According to r2SCAN+rVV10, a neutral zinc antisite on the copper site (site 1 of 4) in Cu₉ZnGa₂ in #123 (relative to the pure elements, supercell of 48 atoms) has a defect formation energy of -0.02 eV.

According to HSE12s, a silver atom occupying a copper lattice site in RhPtCuAl in #216 (1 out of 8) has a density of states within about 0.4 eV of the Fermi level of 0.237 states/eV per atom.

According to PET-MAD-S 1.6 (machine-learned potential), the (112̄0) Ba₂SrAg surface in #160 (6.8 Å thick) has a surface energy of 0.41 J/m².

According to HSE06, a magnesium atom occupying a zinc lattice site (site 1 of 2) in Au₈AgZn₅ in #82 (1 out of 10) has a density of states within about 0.4 eV of the Fermi level of 0.239 states/eV per atom.

At the MACE-MPA-0 (machine-learned potential) level, Mn₂CoPtNi₈ in #10 shows a bulk modulus of 192 GPa.

According to MACE-MPA-0 (machine-learned potential), the (112̄0) La₂Pt₃PdSn₂ surface in #156 (11.5 Å thick) has a surface energy of 0.94 J/m².

At the HSE06 level, As substituting for Sb in InGa3P3Sb in Pmm2 (1 in 4) shows a substitution energy of -0.67 eV.

According to r2SCAN, the (100) ZrIn₃ surface in #139 (6.3 Å thick) has a work function of 4.13 eV.

According to r2SCAN+SOC, the (110) CsClF surface in #139 (12.0 Å thick) (remark: doubtful: it includes the strain energy of another functional's geometry) has a surface energy of 0.12 J/m².

According to r2SCAN, an arsenic atom occupying a tellurium lattice site (next to 4 Hg) in Hg₃ZnSe₂Te₂ in #6 (1 out of 8) has a lattice constant a of 7.598 Å, a lattice constant b of 4.361 Å, a lattice constant c of 7.725 Å, a mean distance from the doped site to its 4 nearest neighbours of 2.544 Å and a change in volume per atom of -1.653 %.

At the vdW-DF3-opt1 level, the (110) surface of Au3Sn2Sb2 in C2/m (4.0 Å film) shows a work function of 4.41 eV.

According to r2SCAN, a neutral rhodium-site vacancy in CaRh₃Ga₂ in #191 (relative to the pure elements, supercell of 36 atoms) has a defect formation energy of 1.35 eV.

According to HSE06, Tl substituting for Ga (site 2 of 5) in ZnIn4Ga5 in P1 (1 in 15) has a density of states within about 0.4 eV of the Fermi level of 0.351 states/eV per atom.

According to rev-vdW-DF2, a neutral palladium-site vacancy (next to 8 Pd and 4 Zr) in ZrPd₆Ga in #123 (relative to the pure elements, supercell of 32 atoms) (remark: doubtful: it includes the strain energy of another functional's geometry) has a defect formation energy of 2.01 eV.

According to BEEF-vdW, a neutral gallium antisite on the copper site in YCu₄Ga₈ in #12 (supercell of 26 atoms) has a density of states within about 0.4 eV of the Fermi level of 0.304 states/eV per atom.

According to r2SCAN, a neutral zirconium-site vacancy in Zr₂Ta₂WC₅ in #12 (supercell of 30 atoms) has a mean outward shift of the defect site's first shell of neighbours of 0.046 Å and a largest shift of a host atom of 0.159 Å.

According to HSE06, Hf substituting for Zr in ZrNbNO3 in P21 (1 in 4) has a calculated widest gap near the Fermi level of 3.776 eV and a calculated gap between filled and empty levels of 3.776 eV.

According to PBEsol, a neutral gold-site vacancy in AuCu₂Sn₃ in #194 (relative to the pure elements, supercell of 36 atoms) has a defect formation energy of 1.06 eV.

At the r2SCAN level, a neutral silver-site vacancy (site 2 of 4) in Ag₅Cu₃ in #8 (32-atom host supercell, Cu-rich regime) shows a defect formation energy of 1.07 eV.

At the mBEEF level, a rhodium atom occupying a cobalt lattice site in Nb₃Co in #223 (1 out of 8) shows a density of states within about 0.4 eV of the Fermi level of 0.961 states/eV per atom.

According to vdW-DF2, a zinc atom occupying a silver lattice site (site 1 of 2) in Ag₃PSe₄ in #121 (1 out of 12) has a substitution energy of -0.36 eV.

According to PBEsol, a (100)-oriented film of ZrCo₂P₂ (≈7-Å-thick layer, indices in the ordered crystal's lattice basis) has a lattice constant a of 3.658 Å, a lattice constant b of 9.284 Å, a mean distance to the nearest neighbour of 2.239 Å and a height between the outermost atoms of 5.828 Å.

According to r2SCAN, a neutral arsenic-site vacancy (next to 4 Al) in GaAl₃PAs₃ in #25 (supercell of 32 atoms) has a mean outward shift of the defect site's first shell of neighbours of -0.226 Å and a largest shift of a host atom of 0.330 Å.

According to PET-MAD-S 1.6 (machine-learned potential), a neutral copper antisite on the rhodium site (8-fold site) in Rh₃CuAl₂ in #123 (relative to the pure elements, supercell of 24 atoms) has a defect formation energy of 0.60 eV.